[PBE0-D3(BJ)/SMD//B3LYP-D4] reaction of Si(OH)₂(CH₃)(OSiH₃) with NH₂OH in water to give Si(OH)₂(CH₃)(ONH₂) and SiH₃(OH), in pure water, 1 M undissociated molecules, continuum solvation only (remark: checked against only a few measurements): Gibbs free energy of reaction at 25 °C = 20.0 kJ mol⁻¹